DFT results

TiRu2Pt2Al3 (#99) / DFT-HSE06 / average DOS within approximately ±0.4 eV of the Fermi level: 0.204 states/eV per atom